Calculated properties

* bare CoSi2(111), ending in a Si-Co-Si trilayer, recoil ejection of Si from the surface, kick along the outward normal to the Si atom, which has 3 Si-Si and 3 Si-Co bonds to the surface and is outermost, 1.10 nm² cell at 0 K, one trajectory after a recoil of 6.962 eV: r²SCAN molecular dynamics peak pull-back force F_max(Si) 2.83 eV/Å, displacement of Si along the outward surface normal at the maximum restoring force 1.34 Å, polar angle of the outgoing velocity as the Si comes free 1 deg, lateral kinetic energy of the Si atom as it clears the surface 0.00 eV, lattice kinetic energy as the departing Si atom clears the slab 0.09 eV, Δr_max of the slab atoms as the ejected Si comes clear 0.37 Å